{"compound": "CaLaSeTe", "space_group": "P4mm", "system": "4 + 4 superlattice", "method": "DFT (PBEsol)", "density of electronic states g(E) within roughly 0.4 eV on either side of the Fermi level [states/eV per atom]": 0.414}